Calculated properties

beta-Ga2O3 [C2/m], Si on Ga's site next to Zn on Ga's site, charge +1, spin 1/2, on the Ga site with 4 O at a mean 1.84 Å and the Ga site with 4 O at a mean 1.84 Å, about C1 symmetry, nucleus: O with 3 Ga at 1.87 to 2.01 Å, 2.4 Å from the atom with the most spin
functional: r2SCAN on HSE06 geometries
nuclear quadrupole coupling constant of ¹⁷O: 1.16 MHz
Voronoi atomic spin population ρ: 0.243 electrons

a-In-Zn-O (cation ratio In:Zn = 1:2), O atom (bonded to 2 In and 2 Zn; 4.00 Å from the defect) at interstitial H (charge -1; as H on metal; nearest metals Zn at 1.6 Å, In at 1.9 Å, Zn at 2.1 Å, Zn at 2.6 Å and Zn at 3.2 Å)
functional: r2SCAN
remark: not checked against measurements; a learned potential made the glass; usually not the lowest form at this charge; without the cell's charged background, about 0.2 eV higher per unit of positive charge; with the core hole its sign may differ
O 1s XPS binding energy shift (initial-state approximation) referenced to the mean of all O sites in the defect-free film: 0.03 eV
initial-state ΔBE(O 1s) vs. the same atom without the defect: -0.12 eV

RuSi [Pm-3m, No. 221], freestanding nanowire (growth direction [111], diameter 0.87 nm), 24 atoms per unit cell, composition Ru12Si12
functional: RPBE on rescaled r2SCAN geometries
remark: not checked against measurements
energy per atom relative to the bulk crystal at 0 K: 0.676 eV per atom
excess energy per unit nominal surface area at 0 K: 1.85 J/m^2

SiO2/Si0.75Ge0.25(001) strained to Si, Ge vacancy (charge -2; 6.3 Å into the Si0.75Ge0.25 from the interface; nearest its centre are Si at 1.3 Å, Si at 2.1 Å and Ge at 2.1 Å) in a stack
functional: PBEsol on HSE06 geometries
remark: atoms' shifts narrowly missed their lab check; one small model of the interface; the alloy is an ordered stand-in
defect-induced initial-state Si 2p binding-energy shift averaged over 3 atoms 3.9 Å from the defect center (lower-valued of 2 site types at that distance): -0.68 eV
defect-induced chemical shift of the silicon 2p binding energy (initial state, one atom, higher-valued of 2 environments at 3.9 Å from the defect centre): -0.63 eV
defect-induced initial-state Si 2p CLS of a single atom at 4.3 Å from the centre of the defect: -0.52 eV

elementary step Si2H6* → SiH3SiH2* + H* on the Si termination of tetragonal WSi2(112) at 12.9 nm⁻² O precoverage, lateral cell area: 1.24 nm²
functional: r2SCAN+rVV10//rev-vdW-DF2
remark: the same calculation in rev-vdW-DF2 missed its lab check on clean surfaces' barriers; the surface itself rearranges; may include a further rebuilding of the surface
activation barrier relative to the adsorbed reactant: 1.29 eV
reverse barrier height, Eb,rev, from products at infinite separation on the surface: 1.59 eV
transition-state energy referenced to the vapor-phase reactant: 0.63 eV

magnesium at the coincidence-lattice interface of iridium (111) with the aluminum-terminated (0001) face of α-phase Al2O3, A = 0.77 nm² per solute, coincidence lattice of 3:1 surface meshes, azimuthal rotation 30°, Al2O3 strained by -1.1% and -1.1%
functional: RPBE
remark: the same calculation in r2SCAN missed its lab check; an idealized interface, with no sites tried inside the Al2O3; the cell's two interfaces act on each other across the thin layer
solute-induced change in the work of separation per solute atom in the Rice-Wang model, solute on the Ir side after fracture (negative = embrittling): -0.19 eV

OH-terminated α-cristobalite SiO2(101) with 4.9 single Si-OH groups per nm², band of the symmetric C-H stretch of CH2 bonded to C and Ru (2 modes per cell) at the reacting site after the step O-H* + Ru(EtCp)(dmpd) → O-Ru(dmpd)* + EtCpH (dmpd = 2,4-dimethylpentadienyl), A_cell = 1.6 nm²
functional: rev-vdW-DF2
remark: such values missed their lab check in r2SCAN+rVV10; the product may have lower forms
harmonic band position averaged over modes with intensities as weights: 2987 cm-1

TaAs [I4_1md, No. 109], unsupported (001) film with a thickness of 0.59 nm, made, asymmetric slab of 4 atomic layers, ordered H adlayer (8.4 atoms/nm²) on the Ta-terminated top surface, 300 K, transport along the lower-conductivity in-plane <100> direction
functional: RPBE on rescaled r2SCAN geometries
remark: not checked against measurements; functionals differ widely on its moments
G_ball/W: 3.02 G₀/nm
area-specific ballistic conductance G_bal/A: 0.396 ×10¹⁵ S/m²
(G_bal/A)/(G_bal/A)_bulk: 9.78
conductivity ratio σ/σ_bulk assuming equal, constant relaxation times: 5.07
majority-spin ballistic conductance fraction G_maj/(G_maj + G_min): 55 %
G_bal/G_bal,clean along the same crystal direction: 0.903

H-saturated Si(100)-2×1 (two H per dimer, one on each Si), band of the C-C stretch of CH bonded to two C (mixed with the bend of CH bonded to two C; 2 modes per cell) at the reacting site after the step Si-H* + Ir(acac)3 → Si-Ir(acac)2* + Hacac, A_cell = 1.2 nm²
functional: PBEsol
remark: the product may have lower forms
harmonic band position averaged over modes with intensities as weights: 1520 cm-1

Ni2Al3 [P-3m1, No. 164], D513, tensile strain along [10-10], remaining stresses relaxed
functional: r2SCAN
effective elastic modulus of the slowest sound wave at tensile strain ε = 15%: 18.2 GPa

W [Im-3m, No. 229], ordered Os-for-W substitution (1 per 16 W sites), charge-neutral W15Os cell with Pm-3m symmetry, uniaxial tensile loading along [100], all other stress components relaxed to zero
functional: r2SCAN
transverse strain perpendicular to the loading direction and to [010] at 15% tensile strain: -4.7 %

zinc blende AlN with Sr on 12.5% of the cation sites and Ge on 12.5% of the cation sites, stress-free, one quasi-random Al36Sr6Ge6N48 cell
functional: r2SCAN+rVV10
N effective coordination number: 3.5
average bond length of N: 1.905 Å

α-Al2O3 (0001) (hydroxylated, bridging OH: 15.3 nm⁻²), C atom (in C10H14IrO4; bonded to 3 H and C; C-C 1.50 Å; one of 2 alike) of the adsorbed product of the step O-H* + Ir(acac)3 → O-Ir(acac)2* + Hacac, θ = 0.73 nm⁻²
functional: PBEsol ΔSCF on r2SCAN+rVV10 geometries
remark: not checked against measurements; the product may have lower forms
core-level C 1s binding-energy shift (relative to C bonded to 3 H and C in gaseous Ir(acac)3): -0.99 eV

HCHO adsorbed on Ru(0001) precovered with 1.9 chd per nm², 1.59 nm² cell, chd: 1,3-cyclohexadiene
functional: rev-vdW-DF2
net atoms-in-molecules (AIM) charge of the adsorbate: -0.68 e
ΔWF on adsorption: 0.18 eV
ω_max of the adsorbate (harmonic): 2924 cm-1

amorphous InGaZnO_x (In/Ga/Zn molar ratio 1/2/1), O atom (bonded to 2 In and 1 Zn; to 2 In and 2 Ga without the defect; 1.90 Å from the defect) at an O vacancy (charge +2; the missing O was bonded to 1 In and 2 Zn; nearest metals Zn at 2.0 Å, In at 2.0 Å, Zn at 2.1 Å, Ga at 3.5 Å and In at 3.7 Å)
functional: HSE06 on r2SCAN geometries
remark: such values missed their lab check; a learned potential made the glass; includes a lasting rearrangement of the glass
¹⁷O quadrupolar coupling constant C_Q: 5.92 MHz

4H-SiC, chlorine–boron defect pair (Cl(C)–B(Si)), 4H polytype, charge +1, spin 1/2, on the hexagonal site of C and the quasi-cubic site of Si, about C1 symmetry, nucleus: C with 4 Si at 1.83 to 1.91 Å, 1.83 Å from the atom with the most spin
functional: DD-PBE0 on HSE06 geometries
isotropic ¹³C hyperfine coupling constant: 29.7 MHz
dipolar ¹³C hyperfine coupling constant T (A∥ = a_iso + 2T): 1.49 MHz
Voronoi atomic spin population ρ: 0.028 electrons